Crystal; Theory; Remark; Distance to the nearest O atom (at its lowest site) [Å]; Height above the clean surface's outermost atom (at its lowest site) [Å]; Bader charge (at its lowest site) [e]; Magnitude of its Hirshfeld spin moment (at its lowest site) [μB]
single Al adatom on Si(100)-(2×1), with one OH and one H on each dimer, and every OH on the same side of the row; r2SCAN+rVV10; "the adatom is only metastable, as it can react with the surface; may depend on the cell and k-mesh"; 2.01; -0.80; 1.05; 0.00